r²SCAN+rVV10 gives an aluminum-for-bismuth substitution in paraguanajuatite (Bi2Se3) a Bader charge of the Al atom (defect charge 0) of 2.19 e.
r²SCAN predicts that interstitial Al in ZrSiO4 in I41/amd has a Bader charge of the Al atom (defect charge +3) of 2.59 e, a Bader charge of the Al atom (defect charge +1) of 2.57 e and a Bader charge of the Al atom (defect charge 0) of 2.57 e.
r²SCAN+rVV10 predicts that an aluminum-for-antimony substitution in orthorhombic Sb2Se3 (substitutional on Wyckoff letter c (multiplicity 4), selenium coordination number 5, mean neighbour distance 2.84 Å) has a Bader charge of the Al atom (defect charge 0) of 2.21 e.
r²SCAN+rVV10 predicts that a top Al atom (originally bonded to 3 O and 3 F) carrying 3 CH3COO (the surface has 3 F fewer) on (0001) surface of fluorinated α-Al2O3, 15.3 F atoms/nm² (lateral cell area of 1.37 nm²) has a Bader charge of the Al atom of 2.62 e, a total Bader charge of the ligands of -2.55 e, an outward displacement of the Al atom of 1.86 Å, a length of the Al atom's shortest bond to the surface of 1.74 Å and a number of the Al atom's remaining bonds to the surface of 2.